Computed values

When Cr substituting for Pt (4-fold site) in Pt2Si (P31m) (1 in 18) is calculated with r²SCAN, the density of states within about 0.4 eV of the Fermi level is 0.205 states/eV per atom, the spin polarisation near the Fermi level is 1.70 %, the net spin moment of the cell is 4.283 μB and the largest spin moment on one atom is 3.451 μB.
When YAl4Sn (F-43m) is calculated with r²SCAN, the lattice constant a is 7.811 Å.
We ran r²SCAN on Cr substituting for Mn in MnPt4PdAs (P4/mmm) (1 in 4) and found that its density of states within about 0.4 eV of the Fermi level is 0.420 states/eV per atom, its spin polarisation near the Fermi level is 38.85 %, its net spin moment of the cell is 17.37 μB and its largest spin moment on one atom is 4.310 μB.
When the (101) surface of NbW5Mo4 (P4/mmm) (12.4 Å film) is calculated with TASK, the density of states within about 0.2 eV of the Fermi level is 0.675 states/eV per atom.
We ran GGA-PBEsol on a neutral vacancy on the Zn sublattice (VZn) in Ba2MnZn2As2O2 (I4/mmm) (36 atoms per supercell, pure elements as reference) and found that its defect formation energy is 0.18 eV.
We ran HSE06 on a (110) film of Hf2Au3Cu (about 7 Å thick, with Hg for the outermost Au) and found that its density of states within about 0.2 eV of the Fermi level is 0.234 states/eV per atom.
We ran r²SCAN on Ti2GeN (R-3m) and found that its density of states within about 0.4 eV of the Fermi level is 0.648 states/eV per atom.
We ran r²SCAN on Cl substituting for Br in Fr2LaAgBr6 (Fm-3m) (1 in 18) and found that its lattice constant a is 11.52 Å, its mean distance from the doped site to its 2 nearest neighbours is 2.766 Å and its change in volume per atom is -0.724 %.